Computed values

WTiZrHf₂N₅ in Imm2 was studied in LDA, where its volume equals 11 Å3/atom.

Within PBE+D3(BJ), a Br-for-S substitution (Br_S) in BiCuSCl₂ in Cmcm (25% Br) is found to have a lattice constant a of 4.269 Å, a b lattice parameter of 12.14 Å, a unit cell dimension c of 8.651 Å, a mean dopant-site bond length (CN = 2) of 2.912 Å and a ΔV_atom/V_atom of 5.484 %.

Within MS2, the (001) surface of GaAl2 in C2/c (11.5 Å film) (remark: doubtful: it includes the strain energy of another functional's geometry) is found to have an E_surf of 0.9 J m-2.

Ru₂TiGeO₈ in Immm was studied in GGA-PBE, where its formation enthalpy equals -1.6 eV atom⁻¹.